Hf4C2AsTe (space group P-6m2); optB88-vdW; formation energy from the elements: -0.98 eV atom⁻¹
CoIrAg (space group I4mm); HSE06 hybrid DFT; mean atomic volume: 14.7 Å3/atom